Computed values

crystal & space group & system & theory & remark & result \\
\hline
HfSnSSe3 & No. 156 & - & r2SCAN+D3(BJ) & - & formation energy -1.03 eV/atom \\
B11 TiAu & - & [110], [001] shear strain component = +2.25% & HSE06 & - & density of states within about 0.2 eV of the Fermi level 0.387 states/eV per atom; mean Fermi velocity 5.579 10⁵ m/s; energy relative to the unstrained cell 2.549 meV/atom; shear stress 2.264 GPa \\
WFe3Si2 & No. 123 & uniaxial [100] strain of +1.5%, laterally clamped & PBEsol & without LO-TO splitting & highest zone-center phonon frequency 444 cm-1 \\
NaAgTe & P4/nmm & - & PBEsol & - & formation energy -0.52 eV/atom \\
ordered Zr0.5Ti0.5Al3 & No. 187 & - & PBEsol & - & formation energy -0.36 eV/atom \\
AgHg2GaTe4 & No. 121 & -2.4% (001) biaxial strain & HSEsol & - & theoretical smallest direct gap 0.551 eV; energy relative to the unstrained cell 5.930 meV/atom; mean in-plane stress, positive in tension -1.268 GPa \\
HfZr5Ga3N3 & No. 8 & - & PBEsol & - & lowest optical phonon at the zone centre (negative if imaginary) 75.69 cm⁻¹ \\
ZnSbAs2 & No. 8 & with the lattice vectors of SnSbAs2 & r2SCAN & doubtful: it relaxed to a cell whose proportions differ from the given one's by over 8% & density of states within about 0.2 eV of the Fermi level 0.432 states/eV per atom; mean Fermi velocity 4.521 10⁵ m/s \\
Lu2YAlO6 & No. 148 & with the lattice vectors of La2YAlO6 & r2SCAN & - & theoretical smallest direct gap 4.293 eV \\
Hf7Ir & No. 139 & - & PET-OMat-S (machine-learned potential) & - & bulk modulus 119 GPa \\
Sc4In2C & No. 139 & - & PBEsol & - & density of states within about 0.2 eV of the Fermi level 0.674 states/eV per atom \\
HgGeF6 & No. 148 & - & PBE0 & without LO-TO splitting & highest zone-center phonon frequency 645 cm-1 \\